DFT results

| Crystal | Space group | System | Theory | Remark | Result |
|---|---|---|---|---|---|
| MgHgSn$_{2}$As$_{4}$ | I-4 | - | HSEsol | - | hole mass (harmonic mean over directions) 0.093 m_e |
| HgCd$_{2}$S$_{2}$Se | Imm2 | - | r2SCAN | - | volume 26.8 Å³/atom |
| PbSnS$_{2}$ | R-3m | (0001) in-plane biaxial strain of +1.5%, no out-of-plane cell relaxation | r2SCAN | - | mean distance to the nearest neighbour 2.962 Å; shortest distance from Sn to its first shell of neighbours 2.947 Å; longest distance from Sn to its first shell of neighbours 2.947 Å |
| Ge$_{2}$STe | Cm | +1% equibiaxial strain in (100) | PBEsol | - | calculated smallest direct gap 0.368 eV |
| HfGa7 | Fm-3m | - | r2SCAN+SOC | - | volume 17.4 Å³/atom |
| SrBeSi$_{2}$As$_{4}$ | I-4 | - | PBEsol | doubtful: it relaxed to a cell whose proportions differ from the given one's by over 8% | formation energy -0.15 eV/atom |
| Ca$_{3}$NF$_{3}$ | Pm-3m | - | r2SCAN+D3(BJ) | - | hole mass (harmonic mean over directions) 0.675 m_e |
| MgTiGa$_{2}$ | P4/mmm | +1.6% [001] uniaxial strain | HSE06 | - | lowest optical phonon at the zone centre (negative if imaginary) 151.4 cm⁻¹ |